Simulation summary

* Cu(AsF6)2 in P-1: HSE06 hybrid DFT calculated minimum direct band gap 4.86 eV
* tetragonal Ti$_5$WAl$_2$ in I4/mmm: r2SCAN meta-GGA enthalpy of formation -0.3 eV atom⁻¹
* Tl3TbEr2Te6 in C2/m: r²SCAN+rVV10 shifted to the HSE06 gap (remark: 4f levels left out) calculated E$_{onset}$ − E$_g$ 1.42 eV, E$_{onset}$ (direct absorption, α = 10/μm) 2.86 eV, 589 nm absorption coefficient due to k-conserving transitions 0.066 per μm, photovoltaic efficiency limit of a 0.5 μm film from direct optical transitions 4.9 %
* monoclinic CuZnF$_4$ in C2/c: r2SCAN meta-GGA single-crystal elastic constant C46 -5.3 GPa